formula, symmetry, case, functional, lattice constant a [Å], lattice constant c [Å], density [g/cm³], mean distance to the nearest neighbour [Å], shortest distance from Nb to its first shell of neighbours [Å], longest distance from Nb to its first shell of neighbours [Å]
Sn2NbS6, "P-3m1, No. 164", at 4 GPa, rVV10, 3.583, 16.65, 4.689, 2.556, 2.529, 2.529